r2SCAN predicts that RuSF (P3m1) has a calculated band-gap energy of 0.00 eV.